Simulation summary

Lu2WO6 (space group Fddd, orthorhombic) by HSE06 -> calculated electronic band gap 4.3 eV